Simulation summary

DFT (r2SCAN) run on In5AlP4Sb2 (Pmm2), neutral Sb-on-In antisite (next to 3 P and 1 Sb), 24-atom cell finished: total magnetization of the cell = 0.000 μB, highest spin moment of any atom = 0.000 μB
HSEsol run on Al4HfZr2C6 (R-3m), (10-11) surface, 8.6 Å film finished: vacuum work function = 4.21 eV
DFT (PBEsol) run on ErCoSi2(0 0 1) slab (Cmcm), t_film = 3.9 Å finished: total magnetic moment per atom = 0.59 Bohr magnetons per atom
DFT (PBEsol) run on Ti3Ge2 (P4/mbm), (100) surface, 6.7 Å film finished: average DOS within approximately ±0.2 eV of the Fermi level = 1.339 states/eV per atom
SevenNet-l3i5 (machine-learned potential) run on Zn6TeSe5 (C2) finished: E_f = -0.50 eV per atom
HISS run on NbRu3Co2Al4(1 1 0) slab (P4mm), t_film = 8.5 Å (remark: doubtful: it includes the strain energy of another functional's geometry) finished: surface energy σ = 2.48 J/m^2
DFT (PBEsol) run on VMn2Al5 (I4/mmm), (100) surface, 5.7 Å film finished: average DOS within approximately ±0.2 eV of the Fermi level = 0.603 states/eV per atom, spin polarisation of the electronic states near the Fermi level = -14.23 %, highest spin moment of any atom = 3.006 μB
DFT (r2SCAN) run on AlB3N3As (Pm), substitutional O on the N site (site 3 of 3), on 1 of 12 sublattice sites finished: cell parameter a = 4.992 Å, b = 2.707 Å, unit-cell parameter c = 6.103 Å, average distance from the impurity site to the 3 nearest atoms = 1.552 Å, volumetric strain based on volume per atom = 0.125 %
DFT (r2SCAN) run on 6H-Ba3SrTa2O9, neutral Sr antisite on the Ta site, relative to the pure elements, supercell of 30 atoms (remark: doubtful: the cell, or its vacuum, may be too small for this result) finished: formation energy = 9.88 eV
hybrid DFT (HSE06) run on MoCoGe(0 0 1) slab (Pnma), t_film = 3.5 Å (remark: doubtful) finished: average DOS within approximately ±0.2 eV of the Fermi level = 0.354 states/eV per atom
MACE-MPA-0 (machine-learned potential) run on Mg2PdSn2 (I41/amd), (101) surface, 9.1 Å film finished: surface energy σ = 0.65 J/m^2
PBEsol+DMFT run on B2 CoAl finished: maximum long-time d-shell magnetic moment in the paramagnetic phase = 0.146 μB, largest instantaneous d-shell moment m_inst = 1.313 μB